{"compound": "CdSnSb₂", "space_group": "I4̄2d, No. 122", "system": "(100) surface plane", "method": "DFT-r2SCAN", "surface energy per unit area [J/m2]": 0.48}
{"compound": "Tb₃Rh₇Si₄", "space_group": "C2/m, No. 12", "system": "(112) surface plane", "method": "DFT-r2SCAN", "surface energy per unit area [J/m2]": 1.65}
{"compound": "chalcopyrite CdSnP2", "space_group": "I-42d", "system": "(102) surface", "method": "DFT-r2SCAN", "surface energy per unit area [J/m2]": 0.73}
{"compound": "Li₃TbTe₃", "space_group": "R3̄, No. 148", "system": "(112̄6) surface plane", "method": "r2SCAN+rVV10", "surface energy per unit area [J/m2]": 0.44}
{"compound": "Fe₂AuGaTe₄", "space_group": "I4̄2m, No. 121", "system": "(101) surface plane", "method": "r2SCAN+rVV10", "surface energy per unit area [J/m2]": 0.44}
{"compound": "Cu3Au-type MnZn₃", "system": "(100) surface plane", "method": "DFT-r2SCAN", "surface energy per unit area [J/m2]": 1.39}
{"compound": "Rb3BS3", "space_group": "P21/c", "system": "(100) surface", "method": "r2SCAN+rVV10", "surface energy per unit area [J/m2]": 0.25}
{"compound": "Sr₂Cu₂CoO₂S₂", "space_group": "I4/mmm, No. 139", "system": "(103) surface plane", "method": "DFT-r2SCAN", "surface energy per unit area [J/m2]": 0.77}
{"compound": "Hf₃Co₄Ge₂Si₂", "space_group": "Immm, No. 71", "system": "(121) surface plane", "method": "DFT-r2SCAN", "surface energy per unit area [J/m2]": 1.86}
{"compound": "Ti₃Pd₂", "space_group": "I4/mmm, No. 139", "system": "(103) surface plane", "method": "DFT-r2SCAN", "surface energy per unit area [J/m2]": 2.04}
{"compound": "MgGeP₂", "space_group": "I4̄2d, No. 122", "system": "(102) surface plane", "method": "DFT-r2SCAN", "surface energy per unit area [J/m2]": 0.84}
{"compound": "monoclinic Cr₅Te₈", "system": "(111̄) surface plane", "method": "DFT-r2SCAN", "surface energy per unit area [J/m2]": 0.38}
{"compound": "TiMn₂", "space_group": "P6₃/mmc, No. 194", "system": "(112̄0) surface plane", "method": "DFT-r2SCAN", "surface energy per unit area [J/m2]": 2.05}
{"compound": "antiperovskite Mg₃SbN", "system": "(110) surface plane", "method": "DFT-r2SCAN", "surface energy per unit area [J/m2]": 1.08}
{"compound": "V3N2", "space_group": "Pmn21", "system": "(111) surface", "method": "DFT-r2SCAN", "surface energy per unit area [J/m2]": 2.55}
{"compound": "Hg₃Te₂Cl₂", "space_group": "I2₁3, No. 199", "system": "(211) surface plane", "method": "r2SCAN+rVV10", "surface energy per unit area [J/m2]": 0.39}